Calculated properties

When CdCl2-type NiI₂ (at T = 300 K) is calculated with r²SCAN+U+rVV10, the phonon thermal conductivity is 4.5 W/mK, the lattice thermal conductivity without isotope scattering is 4.5 W/mK, the phonon thermal conductivity for a grain size of 100 nm is 3.5 W/mK, the lattice contribution to the thermal diffusivity is 3.3 mm²/s, the constant-volume heat capacity is 1.35 MJ/(m³ K) and the heat-capacity-weighted phonon–phonon linewidth in per cent of frequency is 1.7.

We ran r2SCAN meta-GGA on SrTiGe₂O₇ (C2) (at T = 300 K) and found that its phonon thermal conductivity is 3.4 W/mK, its lattice thermal conductivity without isotope scattering is 3.4 W/mK, its phonon thermal conductivity for a grain size of 100 nm is 2.8 W/mK, its lattice contribution to the thermal diffusivity is 1.4 mm²/s, its constant-volume heat capacity is 2.39 MJ/(m³ K) and its heat-capacity-weighted phonon–phonon linewidth in per cent of frequency is 2.6.